AlAs3Ga2Ge3O18 (0001) surface in P312, against: GaN; band alignment in DD-RSH-CAM (as a correction to r²SCAN+rVV10); DD-RSH-CAM E_c − E_c(GaN) -3.01 eV; DD-RSH-CAM barrier height Φ_h for holes coming from GaN 4.90 eV; lowest charge-injection barrier Φ_min from GaN at the DD-RSH-CAM level -3.01 eV